Task: estimate the PET-OMat-S (machine-learned potential) result for IrFe2Co2Ni (space group P2, #3) (1 + 1 superlattice).
Answer: bulk modulus B0 132 GPa

Q: What does PBEsol give for Ti4GaCuZn6 (space group P2/c, #13) (2 + 2 superlattice)?
A: The net magnetic moment μ is 0.33 μB/atom.

Q: What does PBEsol give for VWNi8 (space group Pmmn, #59) (2 + 2 superlattice) (remark: doubtful: the average over energy may be far from the value at the Fermi level itself, and can even change the other way)?
A: The DOS within ~0.4 eV of EF is 1.376 states/eV per atom.

Task: estimate the SevenNet-l3i5 (machine-learned potential) result for ordered Hf0.5Ti0.5Ir (space group Pmmm, #47) (3 + 3 superlattice).
Answer: bulk modulus B0 211 GPa

Q: What does r2SCAN give for Zr4MnFeZn2 (space group Pmma, #51) (2 + 2 superlattice)?
A: The cell volume per atom is 17.2 Å³ per atom.

Q: What does MVS give for Po3AsP (space group P2/m) (1 + 1 superlattice)?
A: The calculated band gap is 0.00 eV.

Q: What does PBEsol give for BaScN3 (space group Pm-3m)?
A: The enthalpy of formation is -0.04 eV per atom.

Q: What does r2SCAN give for Cs2MnCdBr6 (space group P-3m1, #164) (1 + 1 superlattice)?
A: The largest local magnetic moment (spin contribution) is 4.611 μB.